DFT results

Formula & Space group & Functional & G [GPa] & Tensile modulus [GPa] \\
\hline
monoclinic Cd2Ba2As3 & C2/m & r2SCAN+rVV10 & 30 & 75 \\
monoclinic Gd2CaTe4 & P2/m & r2SCAN+rVV10 & 24 & 58 \\
rhombohedral RhY3O6 & R-3 & DFT (r2SCAN) & 53 & 141 \\
monoclinic In4P6S18 & P21/c & r2SCAN+rVV10 & 17 & 43 \\
Mg2Mn3Al & P63/mmc & DFT (r2SCAN) & 51 & 120 \\
Sc4AsSe3 & R-3m & DFT (r2SCAN) & 51 & 128 \\
Y4HfN4 & I4/m & DFT (r2SCAN) & 88 & 219 \\
cubic Sn2Rb2O3 & I213 & r2SCAN+rVV10 & 17 & 43 \\
trigonal AlCo2 & P-3m1 & DFT (r2SCAN) & 108 & 269 \\
orthorhombic Ni3Fe5 & Cmmm & DFT (r2SCAN) & 77 & 202 \\
orthorhombic Ni2Ge & - & DFT (r2SCAN) & 48 & 134 \\
cubic Ni2MgSb & Fm-3m & DFT (PBEsol) & 46 & 123 \\
ZrMo2O8 & C2/c & r2SCAN+rVV10 & 48 & 125 \\
tetragonal HgNa2GeTe4 & I-4 & DFT (r2SCAN) & 5 & 15 \\
orthorhombic Rh2Se3 & Pbcn & DFT (r2SCAN) & 67 & 173 \\
rhombohedral Bi3O3S & R-3 & DFT (r2SCAN) & 25 & 59 \\